BaScSi (P4/nmm), point defect Sb(Si), substituted fraction x = 1/8 by r2SCAN → near-Fermi-level density of states (DOS, window half-width ≈ 0.4 eV) 0.820 states/eV per atom
Ca2Pd3Au (R-3m), neutral point defect Au(Pd), 24-atom host supercell by r2SCAN+rVV10+SOC → near-Fermi-level density of states (DOS, window half-width ≈ 0.4 eV) 0.396 states/eV per atom
SnSi7C2Ge6 (Imm2) by r2SCAN → near-Fermi-level density of states (DOS, window half-width ≈ 0.4 eV) 0.160 states/eV per atom
RuCu3Zn4 (P4/mmm), Ag substituting for Zn, 1 in 16 by r2SCAN+SOC → near-Fermi-level density of states (DOS, window half-width ≈ 0.4 eV) 0.336 states/eV per atom
Fe6Ga2B (P31m), neutral Fe-on-Ga antisite, 27-atom cell by optB88-vdW → near-Fermi-level density of states (DOS, window half-width ≈ 0.4 eV) 0.751 states/eV per atom, near-EF spin polarization -36.33 %, net spin magnetic moment per cell 42.61 μB, largest atomic spin magnetic moment 2.506 μB
CaAgGe2 (Pnma) by PBEsol → near-Fermi-level density of states (DOS, window half-width ≈ 0.4 eV) 0.281 states/eV per atom
Co7Ge3Si (P3m1), point defect Sb(Ge) (8-fold site), 8.33% Sb-doped by PBEsol → near-Fermi-level density of states (DOS, window half-width ≈ 0.4 eV) 1.157 states/eV per atom, near-EF spin polarization -23.88 %, net spin magnetic moment per cell 9.794 μB, largest atomic spin magnetic moment 1.017 μB
SrHf3N4 (P6_3/mmc), neutral point defect V(N) (3-fold site), 48-atom host supercell by HSE06 → near-Fermi-level density of states (DOS, window half-width ≈ 0.4 eV) 0.228 states/eV per atom
Mg2NiAg (Fm-3m), Au substituting for Ag, 1 in 8 by r2SCAN+rVV10 → near-Fermi-level density of states (DOS, window half-width ≈ 0.4 eV) 0.405 states/eV per atom
Ag3ScBi2 (C2/m) by r2SCAN (remark: doubtful: the average over energy may be far from the value at the Fermi level itself, and can even change the other way) → near-Fermi-level density of states (DOS, window half-width ≈ 0.4 eV) 0.278 states/eV per atom
K2ZrTaO6 (Fm-3m) by SOGGA → near-Fermi-level density of states (DOS, window half-width ≈ 0.4 eV) 0.480 states/eV per atom
Ti3GaN2 (P6_3/mmc) by r2SCAN+rVV10 → near-Fermi-level density of states (DOS, window half-width ≈ 0.4 eV) 0.469 states/eV per atom
Mg2LaPd (Cmcm) by SOGGA → near-Fermi-level density of states (DOS, window half-width ≈ 0.4 eV) 0.581 states/eV per atom
WIr7 (Fm-3m), neutral Ir vacancy (next to 12 Ir), 32-atom cell by PBEsol → near-Fermi-level density of states (DOS, window half-width ≈ 0.4 eV) 0.757 states/eV per atom
Ta2W5 (R-3m) by AM05 → near-Fermi-level density of states (DOS, window half-width ≈ 0.4 eV) 0.418 states/eV per atom
Ba4BiP (P4/mmm), neutral point defect V(Bi), 24-atom host supercell by PBEsol → near-Fermi-level density of states (DOS, window half-width ≈ 0.4 eV) 0.884 states/eV per atom
hcp Fe (P6_3/mmc), point defect Ag(Fe), substituted fraction x = 1/36 by PBEsol (remark: doubtful: it relaxed to a cell whose proportions differ from the given one's by over 8%) → near-Fermi-level density of states (DOS, window half-width ≈ 0.4 eV) 1.212 states/eV per atom, near-EF spin polarization 1.62 %, net spin magnetic moment per cell 2.289 μB, largest atomic spin magnetic moment 1.059 μB
AgCu2Al (P4mm), neutral point defect Ag(Cu) (8-fold site), 32-atom host supercell by LDA → near-Fermi-level density of states (DOS, window half-width ≈ 0.4 eV) 0.261 states/eV per atom
LaNi2GeSb (P4/nmm) by r2SCAN → near-Fermi-level density of states (DOS, window half-width ≈ 0.4 eV) 0.492 states/eV per atom
Mg5Hf3 (P4/mmm) by r2SCAN → near-Fermi-level density of states (DOS, window half-width ≈ 0.4 eV) 0.623 states/eV per atom
PdNi2S4 (I4_1/amd), neutral point defect V(S), 28-atom host supercell by N12 → near-Fermi-level density of states (DOS, window half-width ≈ 0.4 eV) 0.560 states/eV per atom
IrCo5Al6 (C2/m), Cu substituting for Co (site 1 of 3), 1 in 15 by HSE06 → near-Fermi-level density of states (DOS, window half-width ≈ 0.4 eV) 0.254 states/eV per atom
La2Pd2Cu (Immm), neutral point defect V(La), 40-atom host supercell by r2SCAN+SOC → near-Fermi-level density of states (DOS, window half-width ≈ 0.4 eV) 0.697 states/eV per atom
Sr2CaPt6PdB2 (C2/m) by r2SCAN+D3(BJ)-ATM → near-Fermi-level density of states (DOS, window half-width ≈ 0.4 eV) 0.225 states/eV per atom